HSE06+D3 run on Re₂SSe₂Te [P1̄, #2], two-dimensional structure, 2-layer stack finished: theoretical minimum direct band gap = 1.920 eV
HSE06 hybrid DFT run on Ta₅Cu₄Ge₄ [I4/m, #87] (remark: doubtful: it includes the strain energy of another functional's geometry) finished: ΔEf = -0.33 eV per atom
rev-vdW-DF2 run on Bi2Te2Se [C2/m] finished: G_Hill = 19.84 GPa, Hill Young's modulus EH = 49.32 GPa, polycrystalline Poisson's ratio ν (Hill average) = 0.243
HSE06 hybrid DFT run on Sb₄Te₃ [R3̄m, #166], substitutional S on the Te site (3-fold site), with 16.7% sulfur finished: theoretical E_gap (HOMO-LUMO) = 0.085 eV
HSE06 hybrid DFT run on Sr₂Pd₄P₃ [I4̄m2, #119], (100) face, 8.4 Å thick layer finished: average DOS within approximately ±0.2 eV of the Fermi level = 0.366 states/eV per atom
DFT-LDA run on NaAlSe₂ [I4̄2d, #122] finished: highest Γ-point phonon frequency of the simulation cell = 392.2 cm-1
HSE06 hybrid DFT run on Ti3Ga2N [P4132], neutral Ti vacancy, 24-atom cell finished: average DOS within approximately ±0.4 eV of the Fermi level = 0.394 states/eV per atom
GGA-PBEsol run on NiCuSn₂ [P3̄m1, #164], substitutional Al on the Sn site, sublattice concentration 1/18 finished: average DOS within approximately ±0.4 eV of the Fermi level = 0.402 states/eV per atom
r2SCAN meta-GGA run on Ag₃Al [C2/m, #12] finished: length of lattice vector a = 5.744 Å, unit-cell parameter b = 5.742 Å, c-axis length = 8.560 Å, crystal density = 8.751 g cm⁻³, mean NN distance = 2.846 Å, angle β between the conventional lattice vectors a and c = 109.5 deg [experimental value: Ag3Al (Mn type (cP20), P4332): density 8.7 g/cm³]
GGA-PBEsol run on Mn₂CoAl [F4̄3m, #216], substitutional In on the Al site, sublattice concentration 1/8 (remark: doubtful) finished: total magnetic moment per cell = 16 μ_B, highest spin magnetic moment among all atomic sites = 2.518 μ_B
GGA-PBEsol run on Sc2S2Se [Immm], (100) surface, 11.1 Å film finished: CBM depth below vacuum = 4.06 eV
r2SCAN meta-GGA run on YHfNi₂Al₄ [Amm2, #38] finished: length of lattice vector a = 6.632 Å, unit-cell parameter b = 4.060 Å, c-axis length = 9.712 Å, crystal density = 6.257 g cm⁻³, mean NN distance = 2.491 Å, minimum nearest-neighbour distance = 2.419 Å
HSE06 hybrid DFT run on CoTeO3 [Pnma], (001) surface, 7.9 Å film (remark: not the ground state) finished: surface energy = 0.52 J/m2
PBEsol+SOC run on Cs₂H₂SSe [P1̄, #2] finished: theoretical E_gap = 2.66 eV
r2SCAN meta-GGA run on dicobalt germanide (Co₂Ge) [Pnma, #62] finished: mean atomic volume = 11.3 Å3/atom
HSE06 hybrid DFT run on chalcopyrite zinc tin phosphide, substitutional Bi on the P site, with 6.25% bismuth finished: theoretical largest eigenvalue gap in the neighborhood of the Fermi level = 1.223 eV, theoretical E_gap (HOMO-LUMO) = 1.223 eV [experimental value: undoped ZnSnP2 (chalcopyrite, I-42d): band gap 1.6 eV (direct, approximate value)]
GGA-PBEsol run on CaSb₂F₁₂, neutral F-site vacancy (site 5 of 6) in a sheet, periodic cell with 30 atoms finished: total magnetic moment per cell = 1 μ_B, highest spin magnetic moment among all atomic sites = 0.150 μ_B
HSE06 hybrid DFT run on CaWO4 [I41/a], Sc substituting for W, 1 in 8 finished: substitutional energy = 5.03 eV
GGA-PBEsol run on Pd₃AgTe [P2₁/m, #11], (010) face, 9.4 Å thick layer finished: work function = 4.75 eV
HSE06 hybrid DFT run on Co₂NiCu₂ [I4mm, #107], (110) face, 5.2 Å thick layer (remark: doubtful: the cells may be in different spin or electronic states, so their differences needn't come from the stated change) finished: total magnetic moment per atom = 0.94 μ_B/atom
GGA-PBEsol run on SrNi₄O₈ [R3̄m, #166], substitutional Sn on the Ni site (site 1 of 2), sublattice concentration 1/8 finished: substitutional energy = -1.99 eV
GGA-PBEsol run on SnSi₆C [Cm, #8] (remark: without LO-TO splitting) finished: highest phonon wavenumber at q = 0 (without LO–TO splitting) = 751 cm-1
r2SCAN meta-GGA run on Na3VBr6 [C2], neutral Na vacancy (site 2 of 3), 30-atom cell, from the pure elements finished: defect formation enthalpy ΔHf = 3.83 eV
r²SCAN+rVV10 run on W8Cr [I4/mmm] finished: ΔEf = 0.06 eV per atom